DFT results

r²SCAN with HSE06 band edges gives H on the N site (HN) in c-boron nitride (chemical potentials referenced to the elemental phases) (remark: not checked against measurements) an E_form (E_F at midgap) of 7.16 eV and a thermodynamically stable charge state at E_F = E_VBM + E_g/2 of 2 e.
r²SCAN+rVV10 with HSE06 band edges gives La on Al's site in In3AlAs4 in P-43m (an ordered alloy, with the pure elements as reservoirs) (remark: not converged with the cell's size; not checked against measurements) an E_form (E_F at midgap) of -0.46 eV and a thermodynamically stable charge state at E_F = E_VBM + E_g/2 of 0.00 e.
rev-vdW-DF2 with HSE06 band edges gives P on Zr's site in HfZrO4 in P-1 (an ordered alloy, with the pure elements as reservoirs) (remark: not checked against measurements) an E_form (E_F at midgap) of 6.68 eV and a thermodynamically stable charge state at E_F = E_VBM + E_g/2 of 1 e.
r²SCAN+rVV10 with HSE06 band edges predicts that Ga on the Mo site (GaMo) in 2H-molybdenum disulfide (chemical potentials referenced to the elemental phases) (remark: not checked against measurements) has an E_form (E_F at midgap) of 4.47 eV and a thermodynamically stable charge state at E_F = E_VBM + E_g/2 of -1 e.
rev-vdW-DF2 with HSE06 band edges gives In on the B site (InB) in zinc-blende boron phosphide (chemical potentials referenced to the elemental phases) (remark: not converged with the cell's size; not checked against measurements) an E_form (E_F at midgap) of 4.67 eV and a thermodynamically stable charge state at E_F = E_VBM + E_g/2 of 0.00 e.
r²SCAN with HSE06 band edges predicts that Pb on Si's site in 3C-SiC in F-43m (with the pure elements as reservoirs) (remark: not converged with the cell's size; not checked against measurements) has an E_form (E_F at midgap) of 4.94 eV and a thermodynamically stable charge state at E_F = E_VBM + E_g/2 of 0.00 e.
rev-vdW-DF2 with HSE06 band edges predicts that Zn at an interstitial site (Znᵢ) in dysprosium oxide in Ia3̄ (chemical potentials referenced to the elemental phases) (remark: a lower state may be missing; the guest's 4f shell is frozen; not checked against measurements) has an E_form (E_F at midgap) of 1.91 eV and a thermodynamically stable charge state at E_F = E_VBM + E_g/2 of 2 e.
r²SCAN+rVV10 with HSE06 band edges gives Ni at an interstitial site (Niᵢ) in indium phosphide (chemical potentials referenced to the elemental phases) (remark: a lower state may be missing; not checked against measurements) an E_form (E_F at midgap) of 1.39 eV and a thermodynamically stable charge state at E_F = E_VBM + E_g/2 of 0.00 e.
rev-vdW-DF2 with HSE06 band edges gives N on O's site in ferroelectric LiTaO3 in R3c (with the pure elements as reservoirs) (remark: not checked against measurements) an E_form (E_F at midgap) of 4.69 eV and a thermodynamically stable charge state at E_F = E_VBM + E_g/2 of -1 e.
rev-vdW-DF2 with HSE06 band edges predicts that C at an interstitial site (Cᵢ) in zinc telluride (chemical potentials referenced to the elemental phases) (remark: a lower state may be missing; not checked against measurements) has an E_form (E_F at midgap) of 5.34 eV and a thermodynamically stable charge state at E_F = E_VBM + E_g/2 of -1 e.
rev-vdW-DF2 with HSE06 band edges predicts that Nb on the Si site (NbSi) in zinc-blende Ge₀.₅Si₀.₅ in F4̄3m (chemical potentials referenced to the elemental phases) (remark: not checked against measurements) has an E_form (E_F at midgap) of 2.96 eV and a thermodynamically stable charge state at E_F = E_VBM + E_g/2 of 0.00 e.
r²SCAN with HSE06 band edges predicts that Na on the Ga site (NaGa) in gallium nitride (chemical potentials referenced to the elemental phases) (remark: not checked against measurements) has an E_form (E_F at midgap) of 4.39 eV and a thermodynamically stable charge state at E_F = E_VBM + E_g/2 of -2 e.
rev-vdW-DF2 with HSE06 band edges predicts that F at an interstitial site (Fᵢ) in rhombohedral germanium telluride (chemical potentials referenced to the elemental phases) (remark: a lower state may be missing; not checked against measurements) has an E_form (E_F at midgap) of -2.09 eV and a thermodynamically stable charge state at E_F = E_VBM + E_g/2 of -1 e.
HSE predicts that As on the In site (AsIn) in indium antimonide (chemical potentials referenced to the elemental phases) (remark: an unsure finite-size correction; a lower state may be missing; not checked against measurements) has an E_form (E_F at midgap) of 1.60 eV, a thermodynamically stable charge state at E_F = E_VBM + E_g/2 of 1 e, an E_f(q = +2, E_F = E_VBM) of 1.39 eV and an E_f(q = +1, E_F = E_VBM) of 1.42 eV.
HSE predicts that Ge on the Sb site (GeSb) in gallium antimonide (chemical potentials referenced to the elemental phases) (remark: an unsure finite-size correction; not checked against measurements) has an E_form (E_F at midgap) of 0.35 eV, a thermodynamically stable charge state at E_F = E_VBM + E_g/2 of -1 e and an E_f(q = -1, E_F = E_VBM) of 0.79 eV.
r²SCAN with HSE06 band edges predicts that Li on the Cd site (LiCd) in zinc-blende cadmium sulfide (chemical potentials referenced to the elemental phases) (remark: not checked against measurements) has an E_form (E_F at midgap) of -0.15 eV and a thermodynamically stable charge state at E_F = E_VBM + E_g/2 of -1 e.
HSE gives Ru at an interstitial site (Ruᵢ) in ordered InAs₀.₂₅P₀.₇₅ in P4̄3m (ordered structure, atoms exchanged with the bulk elements) (remark: a lower state may be missing; a hybrid suits this metal reservoir poorly; not checked against measurements) an E_form (E_F at midgap) of 2.44 eV, a thermodynamically stable charge state at E_F = E_VBM + E_g/2 of 1 e, an E_f(q = +2, E_F = E_VBM) of 1.63 eV, an E_f(q = +1, E_F = E_VBM) of 1.87 eV and an E_f(q = 0, E_F = E_VBM) of 2.62 eV.
HSE gives interstitial C in alpha-AlF3 in R-3c (with the pure elements as reservoirs) (remark: a lower state may be missing; not checked against measurements) an E_form (E_F at midgap) of 7.02 eV, a thermodynamically stable charge state at E_F = E_VBM + E_g/2 of 0.00 e, an E_f(q = +2, E_F = E_VBM) of -1.79 eV, an E_f(q = 0, E_F = E_VBM) of 7.02 eV, an E_f(q = -1, E_F = E_VBM) of 14.42 eV and an E_f(q = -2, E_F = E_VBM) of 24.48 eV.
HSE gives Be on the Si site (BeSi) in α-silicon nitride (at the 6c position, 4 × N at ⟨d⟩ = 1.73 Å, Δμ = 0 for every species exchanged, relative to its elemental phase) (remark: not checked against measurements) an E_form (E_F at midgap) of 0.76 eV, a thermodynamically stable charge state at E_F = E_VBM + E_g/2 of -2 e, an E_f(q = 0, E_F = E_VBM) of 4.50 eV, an E_f(q = -1, E_F = E_VBM) of 5.27 eV and an E_f(q = -2, E_F = E_VBM) of 6.89 eV.
HSE predicts that Sn on Si's site in beta-MoSi2 in P6222 (with the pure elements as reservoirs) (remark: an unsure finite-size correction; not checked against measurements) has an E_form (E_F at midgap) of 2.14 eV, a thermodynamically stable charge state at E_F = E_VBM + E_g/2 of 0.00 e and an E_f(q = 0, E_F = E_VBM) of 2.14 eV.
r²SCAN with HSE06 band edges predicts that N at an interstitial site (Nᵢ) in bixbyite indium oxide (chemical potentials referenced to the elemental phases) (remark: a lower state may be missing; not checked against measurements) has an E_form (E_F at midgap) of 3.09 eV and a thermodynamically stable charge state at E_F = E_VBM + E_g/2 of 2 e.
HSE predicts that Sb on the Y site (SbY) in bixbyite yttrium oxide (Wyckoff 8a site with 6 O neighbours, mean distance 2.28 Å, chemical potentials set to the elemental phases) (remark: a hybrid suits this metal reservoir poorly; not checked against measurements) has an E_form (E_F at midgap) of 6.50 eV, a thermodynamically stable charge state at E_F = E_VBM + E_g/2 of 2 e, an E_f(q = +2, E_F = E_VBM) of 0.84 eV, an E_f(q = 0, E_F = E_VBM) of 7.10 eV and an E_f(q = -2, E_F = E_VBM) of 16.29 eV.
HSE predicts that substitutional Er (ErSi) in silicon (chemical potentials referenced to the elemental phases) (remark: the guest's 4f shell is frozen; not checked against measurements) has an E_form (E_F at midgap) of 2.58 eV, a thermodynamically stable charge state at E_F = E_VBM + E_g/2 of -1 e and an E_f(q = -1, E_F = E_VBM) of 3.16 eV.
r²SCAN+rVV10 with HSE06 band edges predicts that Cl on the Se site (ClSe) in arsenic triselenide in C2/m (at the 4i position with 3 As nearest neighbours, average bond length 2.62 Å, with elemental reservoirs) (remark: not checked against measurements) has an E_form (E_F at midgap) of -0.62 eV and a thermodynamically stable charge state at E_F = E_VBM + E_g/2 of 1 e.